Formula & Case & Theory & Remark & Density of states at the Fermi level in cation plane 3 [per eV per cation] \\
\hline
a shorted capacitor of polar (Pca21) Hf0.5Zr0.5O2 (001) between Pt(110) electrodes & 8 cation planes thick, ordered alloy, fcc Pt strained to fit the film, abrupt single-domain model, polarization counted from cubic fluorite, polarized from bottom to top, with one O vacancy in the outermost layer at the bottom interface, one per 79 Å², neutral cell, planes counted from the interface that the polarization points away from & r²SCAN+rVV10 & not checked against measurements; the electrode is strained by up to 5.7%; an electrode reconstructed & 0.00017 \\